r2SCAN+rVV10 run on monoclinic HfMnBi₂S₆ (P2₁/c) finished: largest atomic moment = 4.25 μB, magnetisation = 0.00 T, lead of parallel spins over the best other order = -13 meV per magnetic atom
r2SCAN+rVV10 run on rhombohedral Cr₂SiOSe₄ (R3m) finished: largest atomic moment = 2.98 μB, magnetisation = 0.08 T, lead of parallel spins over the best other order = -3 meV per magnetic atom
r2SCAN run on trigonal AgTaBa (P3̄m1) (remark: the magnetic order is undecided) finished: largest atomic moment = 0.06 μB, magnetisation = 0.03 T, size of the spin polarisation at Fermi level = 7 %
r2SCAN run on hexagonal Fe₃Mn₃BAs₂ (P6̄2m) finished: largest atomic moment = 3.07 μB, magnetisation = 1.63 T, size of the spin polarisation at Fermi level = 1 %, lead of parallel spins over the best other order = 29 meV per magnetic atom
r2SCAN run on tetragonal Co₂YCaN₂ (P4̄m2) finished: largest atomic moment = 1.57 μB, magnetisation = 0.40 T, size of the spin polarisation at Fermi level = 98 %, lead of parallel spins over the best other order = 35 meV per magnetic atom
r2SCAN+rVV10 run on monoclinic RuYO₄ (P2/c) finished: largest atomic moment = 1.33 μB, magnetisation = 0.00 T, lead of parallel spins over the best other order = -161.1 meV per magnetic atom
r2SCAN+U+rVV10 run on orthorhombic TiGa₂O₄Se (Ibam) (remark: the magnetic order is undecided) finished: largest atomic moment = 0.36 μB, magnetisation = 0.05 T, size of the spin polarisation at Fermi level = 23 %, lead of parallel spins over the best other order = 0.0 meV per magnetic atom
r2SCAN+U run on hexagonal NiYCaF₇ (P6₃mc) (remark: the magnetic order is undecided) finished: largest atomic moment = 1.75 μB, magnetisation = 0.14 T, lead of parallel spins over the best other order = 0.0 meV per magnetic atom